| Formula | Symmetry | System | Functional | Remark | Result | expt. |
|---|---|---|---|---|---|---|
| PbHf4SiAs6 | I-42m, No. 121 | - | HSE | - | mean atomic volume 19.4 Å3/atom | - |
| Pb6SeTe5 | C2/m, No. 12 | - | r²SCAN | - | mean atomic volume 34.0 Å3/atom | - |
| Ga4Ag2YCa | Amm2, No. 38 | - | HSE | doubtful: it includes the strain energy of another functional's geometry | formation energy per atom -0.46 eV/atom | - |
| Nb2Ge3 | I4/mmm, No. 139 | - | r²SCAN | - | mean atomic volume 16.4 Å3/atom | - |
| V2Co2SiGe | P-4m2 | - | DFT-LDA | - | mean atomic volume 12.9 Å3/atom | - |
| Cu3HfS4 | I-42m, No. 121 | - | r²SCAN | - | formation energy per atom -0.79 eV/atom | - |
| RbLiTeO4 | I-4 | - | AM05 | doubtful | hole conductivity effective mass (directional harmonic mean) 4.180 m0 | - |
| Zn2ScBaGe2 | P-3m1, No. 164 | - | GGA-PBEsol | - | elastic tensor component C33 75.03 GPa; elastic tensor component C44 45.03 GPa; isotropically averaged Drude plasma energy 3.571 eV; intraband plasma frequency ωp (E ∥ ab) 4.091 eV; ⟨ρλ⟩ (orientational average) 19.75 10⁻¹⁶ Ω m²; bulk resistivity × MFP, basal plane 15.63 10⁻¹⁶ Ω m² | - |
| Al4P2AsSb | R3m, No. 160 | - | GGA-PBEsol | - | compression modulus 72 GPa | - |
| RuLu2P | Amm2, No. 38 | - | LDA (VWN) | - | DOS near EF (about ±0.2 eV) 0.497 states/eV per atom; average electron speed at the Fermi level 3.590 10⁵ m/s | - |
| Ga3V2Ti | Cmmm, No. 65 | -2.4% uniaxial strain along [010] | PBEsol+DMFT | - | largest long-lived d-shell local moment in the paramagnetic state 0.254 μ_B; largest instantaneous d-shell magnetic moment 1.857 μ_B; quasiparticle mass enhancement factor m*/mb 1.296 | - |
| CaBi | P63/mmc | +0.8% biaxial strain in the (0001) plane | r²SCAN+SOC | - | DOS near EF (about ±0.2 eV) 0.319 states/eV per atom; average electron speed at the Fermi level 7.617 10⁵ m/s; average in-plane stress (tensile positive) 0.626 GPa | - |
| BSeCl | Amm2, No. 38 | +2% uniaxial strain along [010], other dimensions held | rVV10 | - | lowest q = 0 optical phonon frequency ν_opt (minus sign if imaginary) 62.68 cm-1 | - |
| K2CdSnS4 | C2 | +1.6% uniaxial strain along [010], other dimensions held | HSE | - | calculated direct band gap 2.959 eV | - |
| ZrCoZnIn | F-43m | - | AM05 | - | calculated energy gap 0.00 eV | - |
| TiSi3C4 | P-4m2, No. 115 | - | HSE | - | formation energy per atom -0.21 eV/atom | - |
| TaWVO6 | P42nm, No. 102 | - | HSE | not the ground state | magnetic moment 0.22 Bohr magnetons per atom | - |
| GaSc3Se4Te2 | C2, No. 5 | - | GGA-PBEsol | doubtful: the cell and its end members may not have kept one structure | Sc2Se2Te–Ga2Se2Te mixing energy (Immm endmembers as reference) 50.01 meV/atom | - |
| LiYSSe | Cmm2, No. 35 | - | r²SCAN | - | lowest q = 0 optical phonon frequency ν_opt (minus sign if imaginary) 35.76 cm-1 | - |
| InAgCs2Cl6 double perovskite | Fm-3m, No. 225 | on the lattice of Cs2AgBiCl6 | GGA-PBEsol | - | calculated energy gap 0.92 eV | - |
| HgZn4SeTe4 | Cm | - | PBEsol+D3(BJ) | doubtful: it includes the strain energy of another functional's geometry | formation energy per atom -0.29 eV/atom | - |
| SnGeO2 | P4mm | -1.5% biaxial strain in the (001) plane | r²SCAN+rVV10 | - | mean atomic volume 15.0 Å3/atom | - |
| beta-Si3N4 | P63/m | - | HSE | - | calculated energy gap 5.79 eV | Si3N4 (amorphous): band gap = 5.0 eV (298 K) |
| GaIn2TeSe2 | P3m1, No. 156 | +1.6% uniaxial strain along [11-20], other dimensions held | r²SCAN+D3(BJ) | - | elastic strain energy 1.667 meV/atom; uniaxial tensile stress (negative in compression) 1.103 GPa | - |
| Cs2ThAu2Te4 | C2/m | - | MS0 | - | mean atomic volume 39.2 Å3/atom | - |
| YAuNi | Imma | on the lattice of YPtNi | LDA (VWN) | - | DOS near EF (about ±0.2 eV) 0.616 states/eV per atom | - |
| TiCu4Al | Cmmm | - | HSEsol | - | mean atomic volume 12.5 Å3/atom | - |
| NbSn2 | I4/mcm | - | HSE | - | formation energy per atom -0.13 eV/atom | - |
| W3Ta | P4/mmm | - | PET-OMAD-S (machine-learned potential) | - | mean atomic volume 16.1 Å3/atom | - |
| AuLa2LiO2Se2 | P-4m2, No. 115 | - | GGA-PBEsol | doubtful | static relative permittivity 21.8 | - |
| TaAg3SSe3 | R3m, No. 160 | - | PET-MAD-S 1.6+D3(BJ) (machine-learned potential) | - | elastic tensor component C44 13.91 GPa; Hill-averaged Poisson ratio 0.340; polycrystalline longitudinal sound velocity 2.454 km/s; isotropic aggregate VS 1.209 km/s; Debye characteristic temperature from elastic data 132.0 K | - |
| Bi2STeF2 | P3m1 | - | r²SCAN+D3(BJ) | - | hole conductivity effective mass (directional harmonic mean) 0.651 m0 | - |